barium hexafluorotitanate in R-3m, #166 by HSE06 → volume per atom 14.6 A^3/atom
Ni2La2I in C2/m, #12, NSP calculation by r²SCAN+rVV10 → volume per atom 25.9 A^3/atom